We ran r²SCAN on Sc-substituted wurtzite Zn₀.₆₇Mg₀.₃₃O (cation-site fraction 8.33%) with compensating cation vacancies (cation-site fraction 4.17%) (zero stress, one Zn₂₆Mg₁₆Sc₄O₄₈ special quasirandom structure (SQS), single-domain) (remark: not checked against measurements) and found that its stiffness matrix element C11 is 188 GPa, its stiffness matrix element C12 is 113 GPa, its stiffness matrix element C13 is 100 GPa, its stiffness matrix element C33 is 120 GPa and its stiffness matrix element C44 is 44 GPa.

We ran LDA on Hf₀.₅Zr₀.₅O₂:(Gd,F) in the polar Pca2₁ phase, 12.5% cation-site Gd and 6.25% anion-site F (zero stress, single Hf₁₄Zr₁₄Gd₄O₆₀F₄ SQS, single domain, axis 1 ∥ long axis, axis 3 ∥ P (fluorite reference)) (remark: not checked against measurements) and found that its stiffness matrix element C11 is 385 GPa, its stiffness matrix element C22 is 380 GPa, its stiffness matrix element C33 is 366 GPa, its stiffness matrix element C23 is 138 GPa, its stiffness matrix element C13 is 132 GPa and its stiffness matrix element C12 is 162 GPa.

When Pca2₁ Hf₀.₇₅Zr₀.₂₅O₂ with 6.25% Ba on cation sites, compensated by vacancies on 3.12% of O sites (zero stress, single Hf₂₃Zr₇Ba₂O₆₂ SQS, single domain, axis 1 ∥ long axis, axis 3 ∥ P (fluorite reference)) is calculated with HSE06 (remark: not checked against measurements), the stiffness matrix element C11 is 327 GPa, the stiffness matrix element C22 is 339 GPa, the stiffness matrix element C33 is 352 GPa, the stiffness matrix element C23 is 107 GPa, the stiffness matrix element C13 is 92 GPa and the stiffness matrix element C12 is 115 GPa.

We ran LDA on polar orthorhombic (Pca21) Hf0.25Zr0.75O2 with Ti on 3.12% of the cation sites (stress-free, one quasi-random Zr24Hf7TiO64 cell, single domain, axis 1 the long one and 3 along the polarization as counted from fluorite) (remark: not checked against measurements) and found that its stiffness matrix element C11 is 400 GPa, its stiffness matrix element C22 is 397 GPa, its stiffness matrix element C33 is 378 GPa, its stiffness matrix element C23 is 132 GPa, its stiffness matrix element C13 is 125 GPa and its stiffness matrix element C12 is 162 GPa.